Computed values

Q: What does r²SCAN give for trigonal Ba2H3I in P-3m1, no. 164?
A: The incompressibility is 29 GPa.